First-principles data

| formula | symmetry | system | functional | specific surface energy [J m-2] |
|---|---|---|---|---|
| Na2YScSeS3 | R3m | (11-20) surface | r²SCAN | 0.83 |